compound	case	functional	r_min(Ta–Zn), charge state q = +2 [Å]	r_min(Ta–Zn), charge state q = +1 [Å]	r_min(Ta–Zn), charge state q = 0 [Å]
cubic ZnTe	Ta in an interstitial position	HSE06	2.83	2.65	2.63